Simulation summary

## clean W(110) surface, reaction Mo(C6H6)2 → C12H11Mo* + H* (by C-H scission) at a full inhibitor layer of butanethiol (bound by BuSH → C4H9* + S* + ½ H2; 2.7 per nm²), 1.48 nm² cell, gas at 10 Pa
transition-state theory on r2SCAN+rVV10 results
remark: not checked against measurements; a structure isn't fully relaxed; assumes that the H is carried off; from a constrained structure, not a true saddle; the inhibitors move aside, over an unknown barrier; the top may be a constrained point on the way into the layer; the true top may be higher; with estimated vibrations
log10 of the site-normalized net reaction rate in s⁻¹ at 150 °C, with competing channels neglected: -14.6
log10 of the site-normalized net reaction rate in s⁻¹ at 250 °C, with competing channels neglected: -12.0
log10 of the site-normalized net reaction rate in s⁻¹ at 350 °C, with competing channels neglected: -10.1

## alpha-quartz SiO2 in P3221, Be on Si's site, net spin 1 μB at charge -1 and 0 μB at charge -2
DFT (r2SCAN) results
remark: such values missed their lab check
relaxation energy in charge state -1, from the equilibrium geometry of charge state -2: 0.70 eV
Huang–Rhys factor in charge state -1, starting from the geometry of charge state -2: 11
effective vibrational energy ħΩ of the charge -1 state along the -1/-2 configuration coordinate: 46 meV
relaxation energy in charge state -2, from the equilibrium geometry of charge state -1: 0.74 eV
Huang–Rhys factor in charge state -2, starting from the geometry of charge state -1: 11
effective vibrational energy ħΩ of the charge -2 state along the -1/-2 configuration coordinate: 49 meV

## reaction Co(CO)3(NO)* → Co(CO)3* + NO* on Co/Si-terminated CoSi(100) precovered with 6.8 Cl per nm², 1.17 nm² cell
harmonic transition-state theory on rev-vdW-DF2 results
remark: this method missed its lab check on clean surfaces' barriers; the surface itself rearranges; the layer rearranges into a higher form than its reference, and a lower one may exist; may be too fast, as any rise to the separated fragments isn't counted
log10(s_r) at 300 °C, with s_r the reactive sticking coefficient without blocking by the layer: -6.8

## a-InGaZnO₄ (cooling rate 3 K/ps), O atom (neighbours Ga at 1.84 Å (which has 4 O), Ga at 1.86 Å (4 O), In at 2.19 Å (5 O)), defect-free, quenched sample 2, 1 eV broadening, energy scale calibrated to ZnO's measured peak
r2SCAN with half a core hole results
remark: not checked against measurements; a learned potential made the glass
σ_peak (O K-edge absorption, 1st of 4 peaks): 1.20 Mb
σ_abs at O K-edge peak 2 of 4: 0.93 Mb
σ_abs at the 3rd of 4 O K-edge peaks: 0.45 Mb
absolute height of the 4th of 4 oxygen K-edge XAS peaks: 0.46 Mb